Simulation summary

crystal & space group & theory & result \\
\hline
rhombohedral CeIn$_2$GaI$_6$ (cerium indium gallium iodide) & R3 & r2SCAN+U shifted to the HSE06 gap & refractive index perpendicular to the c axis at 589 nm 2.20; real part of the refractive index for E ∥ c at 589 nm 2.16 \\
Na3Bi2NpSe6 & C2/m & r2SCAN+rVV10 shifted to the HSE06 gap & refractive index n for 589 nm light polarised normal to (001) 2.83; b-axis refractive index at 589 nm 3.05; refractive index along the a axis at 589 nm 3.06 \\